Computed values

| formula | space group | functional | crystallographic density D_x [g/cm^3] | cohesive energy of the solid [eV atom⁻¹] |
|---|---|---|---|---|
| Ba2OsO5 | P4/mmm | r²SCAN | 6.68 | 5.51 |